DFT results

[DFT-PBEsol] LaPdGe2Si, (100) film, about 11 Å thick (on the ordered crystal's own axes), with Pr for the outermost La: total magnetic moment per atom = 0.2 μ_B/atom